At the r²SCAN+rVV10 level, a surface Ir atom (bonded to 9 Ir, and to O and C of the adsorbate; 1.3 Å below the adsorbate-free surface's top heavy atom) beside reacted Cr(CO)6 (split into C4CrO4 (on Ir), CO2 (with O from the slab, with no bond to the surface) and CO (on Ir)) on O-covered Ir(111) (0.25 ML, fcc sites, 2×2) (surface coverage 0.98 nm⁻²) (remark: other products may be lower) shows a shortest bond length Ir-Ir of 2.64 Å, a longest bond length Ir-Ir of 2.80 Å, a bond length Ir-O (to the adsorbate) of 2.23 Å and a bond length Ir-C (to the adsorbate) of 2.53 Å.